r2SCAN+rVV10 run on amorphous InGaZnO4 with 6.9 OH per nm², Ta atom (in C8H20N2OTa; bonded to 2 N and O, and to 3 O of the surface) of the adsorbed product of the step O-Ta(NtBu)(NEt2)2* + H2O → O-Ta(NtBu)(NEt2)(OH)* + HNEt2 (earlier: Ta(NtBu)(NEt2)3 binds at O-H and loses NEt2 as HNEt2), coverage 0.86 per nm² (remark: one small patch, and a learned potential made the glass; the surface is metastable, as it has a lower form; the product may have lower forms) finished: shortest Ta–N bond length = 1.79 Å, maximum Ta–N bond length = 1.98 Å, tantalum–oxygen bond length = 2.16 Å, shortest Ta–O bond length to the surface = 2.07 Å, longest Ta–O(surf) bond length = 2.26 Å, height relative to the topmost heavy atom of the surface before adsorption = 0.5 Å
rev-vdW-DF2 on r2SCAN+rVV10 geometries run on H12Si108 model of a-Si:H with 10% H, reaction Si-H + HBr → Si-Br + H2 of one molecule with one Si-H bond, at one 1.49 Å bond picked for a low transition state, with the attacked Si bonded to H at 1.49, Si at 2.32, Si at 2.32 and Si at 2.35 Å, and the leaving H to 1 Si (remark: not checked against measurements; a learned potential made the glass; some cells of the glass have a lower form) finished: energy of the molecular precursor state relative to the gas-phase molecule plus the empty glass = -0.16 eV
transition-state theory on r2SCAN+rVV10 run on Re monomer on Al(111) (remark: this method missed its lab check on barriers; the adatom is metastable, as it's lower once it enters or rearranges the surface; functionals disagree on its spin; the prefactor is assumed, and may be tenfold off; only a scale, as the barrier is under 3 kT) finished: exchange rate per path with a surface atom at 250 °C = 1.2e+12 s⁻¹, exchange rate per path with a surface atom at 400 °C = 2.5e+12 s⁻¹
optB88-vdW//rev-vdW-DF2 run on reaction AlH2(acac)* → AlH(acac)* + H* on Al-terminated Ni2Al3(10-11), acac: acetylacetonate (remark: the same calculation in rev-vdW-DF2 missed its lab check; a bond is so stretched that an adsorbate may be little more than its pieces) finished: activation barrier relative to the adsorbed reactant = 0.42 eV
PBEsol ΔSCF on r2SCAN+rVV10 geometries run on HfO2(-111) (monoclinic, clean surface), Si atom (bonded to 2 H and 2 N, and to O of the surface) of intact adsorbed SiH2(NHtBu)2, coverage 0.76 per nm² (remark: its lab check passed, but had no case like this; at best metastable, as a reacted form is lower) finished: BE(Si 2p3/2) relative to E_vac of the surface prior to adsorption (single-line experimental calibration) = 106.68 eV
r2SCAN run on aluminum nitride (AlN) (space group P63mc), ordered alloy formed by replacing 1 out of every 8 N atoms with O, wurtzite structure, neutral Al8N7O cell of symmetry Cm, in shear on (10-10) along [-12-10], other stresses relaxed (remark: the cell distorts with no load, and only one orientation of that was followed) finished: change in volume when sheared to 21% strain = -0.9 %, change in volume when sheared to 22.6% strain = -1.3 %, change in volume when sheared to 24.5% strain = -1.8 %
r2SCAN+rVV10 run on pristine Pd(111) surface, reaction H2 → H* + H* (dissociative adsorption), 1.05 nm² cell (remark: not checked against measurements; r2SCAN+rVV10's magnetism here may be an artefact) finished: pre-reaction adsorption energy, negative when bound = -0.36 eV, reaction energy from separated reactants to product = -1.22 eV, E(product, best site found) − E(separated reactants) = -1.27 eV
HSE06 ΔSCF on r2SCAN geometries run on zinc-blende BN, substitutional carbon on the boron site paired with substitutional silicon on the boron site, charge 0, atom: C with 3 N at 1.49 to 1.53 Å and 1 Si at 1.87 Å, part of the defect (remark: such values missed their lab check) finished: C 1s BE shift referenced to the carbon-on-nitrogen defect with charge -1 = 5.95 eV
HSE06 on r2SCAN geometries run on cubic ZnS (F-43m) containing 8.0×10²⁰ cm⁻³ substitutional Cl on S sites (3.12% site fraction), periodic array of neutral dopants, at the undoped r2SCAN lattice, no spin-orbit coupling (remark: not checked against measurements) finished: height of the Fermi level above the conduction band bottom for rigid-band doping of the pure crystal to the same free-electron density = 1.032 eV, rigid-band density of states at the Fermi level of the undoped host at the same electron concentration = 2.6e+21 per eV per cm³
r2SCAN run on Si, carbon at a substitutional site paired with a nitrogen interstitial, net spin 1 μB at charge 0 and 0 μB at charge -1 (remark: such values missed their lab check) finished: full width at half maximum of the emission band at 0 K for hole capture at charge -1 = 0.16 eV
ωB97X-D3(BJ) run on gas-phase formation of Re(SiH3)Cl4 and HCl from ReCl5 and SiH4 by silylation finished: Re–Cl bond distance (reacting bond, first reactant) = 2.29 Å, Re–Cl Mayer bond order in the first reactant (reacting bond) = 1.04, Hirshfeld charge q_Re in reactant 1 = 0.46 e, r(H-Si) for the reacting bond of reactant 2 = 1.48 Å, Mayer bond order of the reacting H-Si bond in the second reactant = 0.96
RPBE on r2SCAN geometries run on VN (space group P-6m2), Cd on V's site (remark: not checked against measurements; a structure wasn't relaxed in its final electronic state) finished: heat of solution of cadmium (references: bulk Cd and bulk V) = 6.79 eV